First-principles data

With ωB97M-V//ωB97X-D3(BJ), we obtain for gaseous ScH2(NH2) (name: amidodihydridoscandium) (remark: not checked against measurements) a vertical ionization energy of 9.61 eV, an adiabatic ionization energy (the cation is rearranged) of 6.87 eV, a vertical electron affinity of 0.20 eV, an adiabatic electron affinity of 0.46 eV and an anion vertical detachment energy of 0.62 eV.

Calculations on gaseous HfF2(NMe2)2 (name: bis(dimethylamido)difluorohafnium) with B2GP-PLYP-D3(BJ)//ωB97X-D3(BJ) (remark: not checked against measurements) yield a vertical ionization energy of 8.40 eV and an adiabatic ionization energy of 7.72 eV.

Calculations on gaseous TiH2Cl (name: chlorodihydridotitanium) with PBE0-D3(BJ)//ωB97X-D3(BJ) (remark: not checked against measurements) yield a vertical ionization energy of 8.99 eV, an adiabatic ionization energy (the cation is rearranged) of 7.38 eV, a vertical electron affinity of 1.26 eV, an adiabatic electron affinity of 1.56 eV and an anion vertical detachment energy of 1.84 eV.

Calculations on gaseous Mo(N2) (name: (dinitrogen)molybdenum) with r2SCAN-D4//ωB97X-D3(BJ) yield a vertical ionization energy of 7.43 eV.